Ag₄IBr₃ [No. 31] by r2SCAN+rVV10 -> field gradient Vzz (I) 2.17 ×10²¹ V/m², field gradient's asymmetry (I) 0.37, quadrupole coupling size (I) 36.1 MHz, highest NQR line (I) 10.5 MHz
Ru2Pt [P-3m1] by r²SCAN -> nearest neighbours (Ru–Ru) 2.57 Å, nearest neighbours (Pt–Pt) 2.71 Å